First-principles data

We ran LDA on rhombohedral Pt<sub>2</sub>NiSi<sub>3</sub> (R3m) (-3% biaxial strain in the (11-20) plane) and found that its density of states within about 0.2 eV of the Fermi level is 0.431 states/eV per atom.